Calculated properties

Cu2O(100) model of the Cu native oxide, with 5.6 bridging OH sites per nm², 3-hexyne adsorbed, 1.43 nm² supercell; r2SCAN+rVV10 (remark: not checked against measurements); molecular adsorption energy (negative if bound): -0.80 eV
amorphous InGaZnO4, O atom (neighbours Zn at 1.97 Å (which has 4 O), Zn at 1.98 Å (4 O), In at 2.09 Å (5 O), Zn at 2.27 Å (4 O); 2.37 Å from the defect) at an O vacancy (charge 0; the missing O was bonded to 1 In and 3 Zn; nearest metals Zn at 1.7 Å, Zn at 1.9 Å, In at 2.0 Å, Zn at 2.5 Å and Ga at 3.5 Å); LAK ΔSCF on r2SCAN geometries (remark: not checked against measurements; a learned potential made the glass; it may ionize in a larger cell); O 1s core-level shift (CLS) from the mean O binding energy in the pristine film: -0.41 eV
bare, unpassivated (-111) surface of the monoclinic polymorph of HfO2, Cl atom (bonded to 2 Hf of the surface) of reacted Cl2 (split into Cl (on O) and Cl (on Hf)), surface concentration Γ = 0.76 nm⁻²; PBEsol ΔSCF on r2SCAN+rVV10 geometries (remark: not checked against measurements; other products may be lower); BE(Cl 2p3/2) − BE(Cl 2p3/2, Cl bonded to Cl in Cl2 gas): -4.40 eV
missing oxygen atom in amorphous In-Ga-Zn oxide with In, Ga and Zn in the atomic ratio 1:3:6, 154-atom supercell, sample 1; DFT-r2SCAN (remark: a learned potential made the glass; not checked against measurements); mean ΔE over all O sites (local relaxation only, reference: most stable form found), charge +2: 1.66 eV; standard deviation of the energy among all O sites at charge state +2 after local relaxation only: 0.61 eV
the reaction cyclo[CCH2CH2CH(O)CHCH2CH2CH]* → cyclo[CCH(O)CH2CH2CCHCH2CH2]* + H* on Rh(111); optB88-vdW//rev-vdW-DF2 (remark: the same calculation in rev-vdW-DF2 missed its lab check); reaction barrier measured from the adsorbed reactant: 0.23 eV
pair of neutral He and Rh atoms in vacuum, most stable electronic state found, E = 0 for the dissociated atoms; scalar-relativistic CCSD(T) (remark: not checked against measurements); energy relative to the separated atoms at R = 0.3 Å: 799.7 eV; energy relative to the separated atoms at R = 0.35 Å: 557.6 eV; energy relative to the separated atoms at R = 0.4 Å: 393.7 eV; energy relative to the separated atoms at R = 0.45 Å: 281.7 eV; energy relative to the separated atoms at R = 0.5 Å: 204.7 eV; energy relative to the separated atoms at R = 0.6 Å: 113.0 eV
bare Mo(110) slab, reaction SiMe(NMe2)3 → C7H20N3Si* + H* (by C-H scission; SiMe(NMe2)3 = tris(dimethylamino)(methyl)silane), 1.12 nm² supercell; r2SCAN+rVV10; dTS(C–H) of the bond cleaved in the reaction: 1.40 Å; TS imaginary frequency (lower bound): 997 1/cm
Ru(0001) (clean surface), surface Ru atom (bonded to H and 9 Ru; level with the adsorbate-free surface's top heavy atom; one of 2 alike) beside the adsorbed product of the step NH2* → NH* + H* (earlier: NH2 is adsorbed alone), surface concentration Γ = 0.99 nm⁻²; r2SCAN+rVV10 (remark: the product may have lower forms); r(Ru-H): 1.93 Å; shortest Ru–Ru bond length: 2.58 Å; maximum Ru–Ru bond length: 2.72 Å
gas-phase negative ion formation via e⁻ + ScCl2Br → ScCl2 + Br⁻; PBE0-D3(BJ)//ωB97X-D3(BJ) (remark: not checked against measurements); thermodynamic threshold (T = 0 K): 1.29 eV
the reaction Al(N(CH3)2)2* → Al(N(CH3)2)* + N(CH3)2* on Al/Sc-terminated Al3Sc(111); harmonic transition-state theory on RPBE//rev-vdW-DF2; log10 kf(200 °C) in s⁻¹: 7.8; log10 kf(300 °C) in s⁻¹: 8.8; log10 kf(400 °C) in s⁻¹: 9.6; log10(k_rev/s⁻¹) at 300 °C, per site at unit coverages: 10.2
a-Al2O3 (7.2 OH/nm²), reaction O-H* + HfCl4 → O-HfCl3* + HCl at a full inhibitor layer of bis(dimethylamino)dimethylsilane (bound by SiMe2(NMe2)2 + H* → SiC4H12N* + C2H7N; 1.8 per nm²), surface cell area 1.11 nm², p = 10 Pa; transition-state theory on rev-vdW-DF2//r2SCAN+rVV10 (remark: not checked against measurements; a lower path may exist; from a constrained structure, not a true saddle; one patch of a glass that a learned potential made; the separated products may be too high; the slab has a lower form; the top may be a constrained point on the way into the layer; with estimated vibrations); log10(net TOF / s⁻¹) at 150 °C, without competing reactions: 0.0; log10(net TOF / s⁻¹) at 250 °C, without competing reactions: -0.1; log10(net TOF / s⁻¹) at 350 °C, without competing reactions: -0.1
gas-phase reaction CH3CH2SH + SiCl(OSiH3)3 → HCl + Si(OSiH3)3(SCH2CH3), second reactant: a molecular model of a chloride; surface modeled: silica; PBE0-D3(BJ)//ωB97X-D3(BJ) (remark: not checked against measurements); H(products) − H(reactants) at 298 K: 34.7 kJ mol⁻¹